DFT results

Compound; Case; Functional; Remark; Result
Mo(CH2CHCH2)Cp(CO)2 adsorbed on Mo(110) precovered with 2.9 CH2CHCH2 per nm²; 1.75 nm² surface supercell; optB88-vdW//rev-vdW-DF2; "the same calculation in rev-vdW-DF2 missed its lab check on clean surfaces; the layer rearranges into a higher form than its reference, and a lower one may exist; an adsorbed state may be short-lived; it may split as it lands; the search may have missed a lower arrangement of the layer"; change in adsorption energy from the clean surface (positive if weaker) 2.39 eV
glassy InGaZnO4; "Zn atom (bonded to 4 O; 3.33 Å from the defect) at interstitial H (charge -1; as a hydroxyl; nearest metals Ga at 2.4 Å, Zn at 2.6 Å, In at 2.8 Å, Ga at 3.1 Å and Zn at 3.3 Å)"; r2SCAN; "not checked against measurements; a learned potential made the glass; metals trap two of the electrons, and in HSE06 such forms are almost never as stable as charge +1; includes a lasting rearrangement of the glass; without the cell's charged background, about 0.2 eV higher per unit of positive charge; with the core hole its sign may differ"; "initial-state Zn 1s binding-energy shift (relative to its element's mean in the defect-free film) 0.24 eV; initial-state Zn 1s binding-energy shift (relative to the same atom without the defect) 0.14 eV"
CH2C(CH)OH adsorbed on Ru(10-15); -; RPBE//rev-vdW-DF2; the same calculation in rev-vdW-DF2 missed its lab check; formation energy (against CH4(g), H2O(g) and H2(g)) 3.90 eV
nitrogen–titanium neutral-atom pair in isolation; lowest-energy state found, with respect to the isolated atoms; scalar-relativistic MP2; not checked against measurements; interaction energy (1.4 Å apart) -5.029 eV
amorphous In-Ga-Zn oxide (In:Ga:Zn = 1:1:4); "O atom (bonded to 2 In and 1 Zn; 2.29 Å from the defect) at an O vacancy (charge +2; the missing O was bonded to 1 In, 1 Ga and 2 Zn; nearest metals Zn at 1.7 Å, Zn at 2.1 Å, Ga at 2.3 Å, In at 2.7 Å and Zn at 3.1 Å)"; LAK on r2SCAN geometries; "such values missed their lab check; a learned potential made the glass"; quadrupole coupling C_Q of ¹⁷O 4.23 MHz
decomposition of surface-bound SiHF to surface-bound SiF and hydrogen adatom on Ir(111); -; r2SCAN+rVV10//rev-vdW-DF2; "the same calculation in rev-vdW-DF2 missed its lab check; the saddle is mainly another motion than the bond's breaking"; activation barrier from the adsorbed reactant 0.03 eV
rutile tin dioxide; Au at an interstitial site, Δμi = 0 for all elements, relative to the elemental phases; HSE06; "a lower state may be missing; not checked against measurements"; "formation energy with Fermi level in mid gap 4.74 eV; most stable charge with Fermi level in mid gap 2 e; formation energy with Fermi level at valence band top (charge +4) 0.48 eV; formation energy with Fermi level at valence band top (charge +3) 0.51 eV; formation energy with Fermi level at valence band top (charge +2) 1.88 eV; formation energy with Fermi level at valence band top (charge +1) 3.42 eV"
V_O–N complex near the a-SiO2/a-InGaZnO4 interface; z = 1.2 Å into amorphous InGaZnO4, with z = 0 at interface 2; HSE06; "one site in one model; one charge is only metastable; the glass itself may hold the carrier; includes a wider rearrangement of the stack; this method missed its lab check"; transition level above valence band of amorphous InGaZnO4 (+3/+2) -0.06 eV
reaction cyclo[CCHCHCHCHCHCHCH]* → CHCHCHCHCCHCHCH* on Al-terminated θ-CuAl2(001); -; RPBE//rev-vdW-DF2; the surface itself rearranges; activation barrier from the adsorbed reactant 1.42 eV
Sb-doped 4H-SiC (P6₃mc, 1.56% of C sites substituted, 7.6×10²⁰ cm⁻³); uncharged dopants in a regular array, each on a hexagonal site next to 4 silicon atoms, r2SCAN lattice as before doping, 3m symmetry at the dopant, SOC ignored; TASK on r2SCAN geometries; "not checked against measurements; another form is close in energy, and other methods may prefer it"; Fermi level above the conduction band edge (undoped host with as many electrons in jellium) 0.337 eV
Si36N22C28H54 model of a-SiCN:H at 39 at% H; reaction Si-CH3 + H2 → Si-H + CH4 of one molecule with one Si-CH3 bond, at one 1.87 Å bond picked as typical, with the attacked Si bonded to 1 H and 3 C, and the leaving C to 3 H and 1 Si at angles of 105°, 113° and 114° to the bond, before the molecule comes; r2SCAN+rVV10; the glass is a bond-switching model; "Bader charge of the attacked Si 2.74 e; Bader charge of the leaving C -0.72 e"
zinc–thallium neutral-atom pair in isolation; μ < 0 if Tl is δ−, lowest-energy electronic solution found; scalar-relativistic r2SCAN; -; "dipole moment (2.4 Å apart) 0.16 D; dipole moment (2.6 Å apart) 0.18 D"
(NH2 + H)/Si(100)-(2×1) with one pair on every dimer and all pairs oriented alike along the row; "band of the wag of NH2 bonded to Si (mixed with the Si-N stretch of NH2 bonded to Si; the lower in wavenumber of 2 such; one mode per cell) at the reacting site after the step N-H* + MoO2Cl2 → N-MoO2Cl* + HCl, 1.2 nm² supercell"; PBEsol; "not checked against measurements; the product may have lower forms"; infrared intensity (per cell, field normal to the surface) 47 km/mol
gas-phase dissociative electron attachment e⁻ + MoCpMe2 → MoCpMe⁻ + CH3; -; ωB97M-V//ωB97X-D3(BJ); "not checked against measurements; a ground state's spin is unsure"; thermochemical threshold energy at 0 K 1.84 eV
[Zn(H2O)6]²⁺ + C3H6NO2⁻ = [Zn(C3H6NO2)(H2O)4]⁺ + 2 H2O (aqueous); ligand, in any protonation state: β-alaninate; ωB97M-V/C-PCM//B3LYP-D4 with no outer waters; the same calculation in ωB97M-V/SMD missed its lab check; log10 of the binding constant at 25 °C 16.6
glassy In2O3; "12 O atoms (those within 4 Å of the defect) at an O vacancy holding one H (charge +1; as H on metal; the missing O was bonded to 4 In; nearest metals In at 2.0 Å, In at 2.1 Å, In at 2.4 Å, In at 2.4 Å and In at 3.7 Å)"; r2SCAN; "not checked against measurements; a learned potential made the glass; without the cell's charged background, about 0.2 eV higher per unit of positive charge"; mean initial-state O 1s binding-energy shift (relative to the same atoms without the defect) 0.19 eV